Task: estimate the r²SCAN+U result for AcRhPuO6 (P312).
Answer: magnetization M 0.22 μB per atom

Task: estimate the r²SCAN+U result for Ag$_{5}$Co$_{2}$F$_{12}$ (C2/m).
Answer: first-order pressure coefficient of the electronic gap -84.9 meV/GPa, calculated ∂E$_{g}$/∂(ln V) 4.20 eV, calculated derivative of the smallest direct gap with respect to ln V 4.29 eV, log-log slope of magnetic moment versus volume 0.28 and B 49.5 GPa

Task: estimate the r²SCAN+rVV10 result for La$_{4}$SnTe$_{2}$Se (P2/m).
Answer: volume-specific absorption cross-section σ$_{abs}$/V of a small sphere in H₂O (400–700 nm) 17 μm²/μm³ and volume-specific absorption cross-section σ$_{abs}$/V of a small sphere in H₂O (700–1350 nm) 13 μm²/μm³

Q: What does DFT-r2SCAN give for Y$_{2}$RhSnSi (C2/m)?
A: The interband ε$_{2}$ at 3 eV is 12 and the interband ε$_{2}$ at 5 eV is 8.9.

Q: What does DFT-r2SCAN give for Ca$_{2}$AgRuO$_{6}$ (R3)?
A: The C11 is 197 GPa, the C12 is 114 GPa, the C13 is 67.9 GPa, the C33 is 104 GPa, the C44 is 40.8 GPa and the C14 is 1.3 GPa.

Q: What does r²SCAN+rVV10 shifted to the HSE06 gap give for RbNpSe$_{2}$ (R$\bar{3}$m)?
A: The calculated absorption onset relative to the band gap is 0.29 eV, the direct-transition absorption onset at α = 10 × 10⁴ cm⁻¹ is 1.99 eV and the ideal solar conversion efficiency of a 0.5 micron thick PV cell without phonon-assisted absorption is 23.0 %.

Q: What does r²SCAN+U give for CuNi2IrO6 (R3)?
A: The density of states at the Fermi level with spin-orbit coupling is 0.22 per eV per atom.

Q: What does r²SCAN+rVV10 give for Y$_{2}$PdSb$_{2}$ (P6$_{3}$mc) (remark: metallic, and in good metals electrons carry most of the heat)?
A: The B/G is 1.96, the longitudinal elastic wave velocity (v$_{l}$) is 4.45 km/s, the S-wave velocity V$_{S}$ is 2.45 km/s, the average sound velocity is 2.73 km/s, the θ$_{Debye}$ is 277 K and the minimum phonon thermal conductivity is 0.60 W/(m K).